Computed values

At the LC-ωPBE-D3(BJ)/SMD//B3LYP-D4 level, Ge-Si bond breaking by NH<sub>2</sub>O⁻(aq) in SiGe modeled as a GeH(SiH<sub>3</sub>)<sub>2</sub>-SiH<sub>3</sub> cluster (with 3 extra water molecules treated explicitly, 1 mol L⁻¹ etchant, direct pathway involving no adduct) (remark: this method missed its lab check; no saddle was found, so a constrained structure stands in for it; in ωB97M-V/SMD it lies below a neighboring minimum, so is no barrier from that side) shows a Gibbs free energy change from the isolated reactants to the first transition state, where the germanium–oxygen bond forms and the germanium–silicon bond breaks, at 25 °C of 128.6 kJ mol⁻¹.

At the r2SCAN meta-GGA level, the N-decorated V_O near the interface between the (001) face of monoclinic HfO<sub>2</sub> and amorphous SiO<sub>2</sub> (2.5 Å from interface 1 in m-HfO<sub>2</sub>) (remark: one site in one model; not checked against measurements) shows a passivation reaction energy (negative if exothermic) exchanging atoms with N2 molecules (Fermi level at mid-gap of monoclinic HfO2) of -1.45 eV and a passivation reaction energy (negative if exothermic) from NH3, releasing 3/2 H2 (Fermi level at mid-gap of monoclinic HfO2) of -0.46 eV.

At the r2SCAN meta-GGA level, Pt on Si's site next to S on Si's site in diamond cubic Si in Fd-3m (net spin 1 μB at charge -1 and 0 μB at charge -2, in a metastable form at charge -1) (remark: it has rearranged away from the named sites; one charge is never the lowest (negative U); from an extrapolated curve; such values missed their lab check) shows a ΔE<sub>rel</sub> at q = -1, initial geometry q = -2 of 0.08 eV and a Huang–Rhys S of the final charge state -1 after a vertical transition at the geometry of charge state -2 of 9.4.

At the r2SCAN+rVV10//rev-vdW-DF2 level, SiH4 adsorbed on Si-terminated MnP-type RhSi(011) (axes b < a < c) precovered with 12.6 Si per nm² (1.58 nm² cell) (remark: the same calculation in rev-vdW-DF2 missed its lab check on clean surfaces; the search may have missed a lower arrangement of the layer; it binds differently on the clean surface) shows a change in adsorption energy relative to the clean surface (positive = weaker binding) of 0.24 eV.